pristine Cu(111), reaction CoCp2 → Co(C5H5)* + C5H5* (CoCp2 = bis(cyclopentadienyl)cobalt) at a full inhibitor layer of acetylacetone (enol) (bound by Hacac → C5H7O2* + ½ H2; 2.7 per nm²), less one molecule per cell,, 1.48 nm² periodic slab model by optB88-vdW//r²SCAN+rVV10 (remark: not checked against measurements; the inhibitors move aside, over an unknown barrier) => reaction energy to the adsorbed products, relative to the separated reactants -0.98 eV